Simulation summary

Sn3O4 [P2_1/c], Ga_Sn center (3-fold site), 1 in 12 / rVV10 / net spin moment of the cell: 1 μB
YMn2O6 [P-31m] / r²SCAN / density of states within about 0.4 eV of the Fermi level: 0.418 states/eV per atom / spin polarisation near the Fermi level: 98.83 % / largest spin moment on one atom: 2.422 μB
La3Al2Sn2 [Immm] / HSE / density of states within about 0.2 eV of the Fermi level: 0.745 states/eV per atom
SrAu3Sn2 [C2/m], (100) surface, 8.3 Å film / DFT-LDA (remark: doubtful) / density of states within about 0.2 eV of the Fermi level: 0.262 states/eV per atom
Sc6TaO12 [R-3], (11-20) surface, 9.2 Å film / GGA-PBEsol / electron affinity: 2.00 eV
K3Au3As2 [R-3m], Mg_Au center, 1 in 12 / TM (remark: doubtful: it includes the strain energy of another functional's geometry) / substitution energy: 0.15 eV
CrB-type TaB / BEEF-vdW (remark: doubtful: it includes the strain energy of another functional's geometry) / formation energy: -0.82 eV per atom
Ba2CuTeO6 [C2/m] / r²SCAN+D3(BJ)-ATM / largest spin moment on one atom: 0.672 μB